LDA on r²SCAN+rVV10 geometries gives a free film of body-centred tetragonal (P42/mnm) ZnO (at a water chemical potential of -1.0 eV relative to the isolated molecule at 0 K, considering bulk and surface energies only) (remark: the same calculation in r2SCAN+rVV10 missed its lab check; rough under about 2 nm) a thickness below which it is more stable than the wurtzite (P63mc) phase (at that phase's density) of 0.53 nm.